1. surface reaction AlH(CH3)I* → Al(CH3)I* + H* on the Al-terminated γ-TiAl(110) surface: RPBE//rev-vdW-DF2 (remark: the saddle has no imaginary mode on a rigid slab; the saddle is mainly another motion than the bond's breaking) ETS − EIS, with the adsorbed reactant as initial state 0.12 eV, transition-state energy referenced to the vapor-phase reactant -1.12 eV
2. polar orthorhombic (Pca21) Hf0.5Zr0.5O2 with Al on 6.25% of the cation sites and compensating vacancies on 1.56% of the O sites, (001) film at +2% biaxial strain, one quasi-random Hf15Zr15Al2O63 cell, single domain, axis 1 the long one and 3 along the polarization as counted from fluorite: r²SCAN+rVV10 (remark: not checked against measurements) effective d33 of a film clamped by its substrate, along the film normal -5.04 pm/V
3. amorphous SiO2 with 4.1 OH per nm², reaction [C2H3O2]* + MoF6 → F* + [C2H3O2]MoF5 at a full inhibitor layer of acetic acid (bound by AcOH + OH* → C2H3O2* + H2O; 3.4 per nm²), 1.45 nm² cell: HSE06-D3(BJ)//r²SCAN+rVV10 (remark: not checked against measurements; one patch of a glass that a learned potential made; the separated products may be too high; the slab has a lower form) reaction energy to the fully separated products, referenced to the separated reactants -0.09 eV
4. SiO2 glass with six Si atoms per OH group (represented by Si36O75H6), reaction Si-OH + HCl → Si-Cl + H2O of one molecule with one Si-OH bond, at one typical 1.62 Å bond of the attacked SiO4 unit, leaving O attached to 1 H and 1 Si, its other bond at 115° to this one: rev-vdW-DF2 on r²SCAN+rVV10 geometries (remark: not checked against measurements; the glass is a bond-switching model) E(pre-reaction complex) − E(empty glass) − E(free molecule) -0.13 eV